compound, symmetry, case, method, "Poynting-vector walk-off ρ (optimal PM direction, λ = 1064 nm) [°]", birefringence value (Δn) at λ = 1064 nm, short-wavelength phase-matching limit of the SHG output [nm]
ordered Cs₀.₅Li₀.₅BeI₁.₅Br₀.₅Cl, "P1, no. 1", wavelength: 1064, "crystal optics for second-harmonic generation (r2SCAN+rVV10's bands, shifted to HSE06's gap)", 1.8, 0.069, 355
BP₄O₇N₃, "Cc, no. 9", wavelength: 1064, "crystal optics for second-harmonic generation (r2SCAN's bands, shifted to HSE06's gap)", 2.5, 0.086, 196